Calculated properties

CuPt-ordered Ga₀.₅Al₀.₅As, (0001)-plane biaxial strain: -1%; HSE06@PBE; theoretical Eg^dir 1.477 eV
hexagonal CdSe, (0001)-plane biaxial strain: -2.4%; PET-OMAD-S (machine-learned potential); energy relative to the unstrained structure 8.237 meV per atom; ⟨σ∥⟩ (tension positive) -2.003 GPa